First-principles data

crystal, symmetry, system, method, remark, result
wurtzite magnesium telluride, P6_3mc, biaxially strained by -1% in the (0001) plane, DFT-PBEsol, -, directionally averaged hole effective mass (harmonic mean) 0.469 m_e
MgGePBi, R3m, under uniaxial strain of -0.8% in the [1-100] direction, PBE+D3(BJ), doubtful, "near-Fermi-level density of states (DOS, window half-width ≈ 0.2 eV) 0.358 states/eV per atom"
ordered GaTe0.5Se0.5, P3m1, biaxially strained by -0.8% in the (0001) plane, PBE+D3(BJ), without LO-TO splitting, highest-frequency Γ mode without LO–TO splitting 297 1/cm
Ni2Co2RuSi10, I4mm, P = 12 GPa, DFT-r2SCAN, -, "near-Fermi-level density of states (DOS, window half-width ≈ 0.4 eV) 0.240 states/eV per atom"
VNbK2O6, P4/mmm, -, PBE+U, -, cell parameter a 3.977 Å; c 7.883 Å
Sn2NiCu3Ag2, Pm, -, DFT-PBE, -, minimum first-shell distance around Cu 2.589 Å; longest center-to-vertex distance in the Cu coordination polyhedron 3.280 Å
ordered W0.5Mo0.5Ge0.75Si1.25, Amm2, -, MACE-MPA-0 (machine-learned potential), without LO-TO splitting, highest-frequency Γ mode without LO–TO splitting 380 1/cm
Al4N3P, P-43m, -, PBE0, doubtful, theoretical band-gap energy 1.28 eV